Calculated properties

We ran r²SCAN+U on rhombohedral CoMn3O8 (No. 166) and found that its magnetic moment at the Co site is 1.08 Bohr magnetons and its magnetic moment at the Mn site is 2.69 Bohr magnetons.